| crystal | space group | functional | result |
|---|---|---|---|
| ordered PbTe0.5Se0.5 | R-3m, rhombohedral | r2SCAN+rVV10 | crystal density 8.20 g/cm^3; formation energy with respect to competing phases 8 meV atom⁻¹; crystal binding energy relative to isolated atoms 3.42 eV atom⁻¹ |
| HgIn4Se3 | Pmn21 | r2SCAN+rVV10 | crystal density 5.78 g/cm^3; formation energy with respect to competing phases 124 meV atom⁻¹; crystal binding energy relative to isolated atoms 2.80 eV atom⁻¹ |
| Cu3HfTe4 | P-43m, cubic | r2SCAN | crystal density 6.85 g/cm^3; formation energy with respect to competing phases 39 meV atom⁻¹; crystal binding energy relative to isolated atoms 3.79 eV atom⁻¹; total density of states (TDOS) at EF 0.77 per eV per atom |
| BaAl2Te4 | P4/nbm, tetragonal | r2SCAN | crystal density 4.62 g/cm^3; formation energy with respect to competing phases -72 meV atom⁻¹; crystal binding energy relative to isolated atoms 3.70 eV atom⁻¹ |
| Pb4CrSn11Te16 | I4/mmm, tetragonal | r2SCAN+rVV10 | crystal density 6.89 g/cm^3; formation energy with respect to competing phases 31 meV atom⁻¹; crystal binding energy relative to isolated atoms 3.26 eV atom⁻¹; total density of states (TDOS) at EF 0.12 per eV per atom |
| KYTe2 | R-3m | r2SCAN+rVV10 | crystal density 4.55 g/cm^3; formation energy with respect to competing phases -161 meV atom⁻¹; crystal binding energy relative to isolated atoms 4.23 eV atom⁻¹ |
| KCdGeAs2 | P-1, triclinic | r2SCAN+rVV10 | crystal density 4.79 g/cm^3; formation energy with respect to competing phases -23 meV atom⁻¹; crystal binding energy relative to isolated atoms 2.88 eV atom⁻¹ |
| Y16Mo15O46(SO2) | P1, triclinic | r2SCAN+U | crystal density 6.10 g/cm^3; formation energy with respect to competing phases 74 meV atom⁻¹ |
| tetragonal spinel CoMn2O4 | - | r2SCAN+U | crystal density 5.07 g/cm^3; formation energy with respect to competing phases -28 meV atom⁻¹ |
| CaCuSb | P63/mmc, hexagonal | r2SCAN | crystal density 5.35 g/cm^3; formation energy with respect to competing phases -63 meV atom⁻¹; crystal binding energy relative to isolated atoms 3.63 eV atom⁻¹ |
| BaPd3Cu2 | P6/mmm, hexagonal | PBEsol | crystal density 9.18 g/cm^3; formation energy with respect to competing phases 17 meV atom⁻¹; total density of states (TDOS) at EF 0.36 per eV per atom |
| Ag4Ir3Nb(SO4)8 | C2/m, monoclinic | r2SCANh | crystal density 5.05 g/cm^3; formation energy with respect to competing phases 45 meV atom⁻¹ |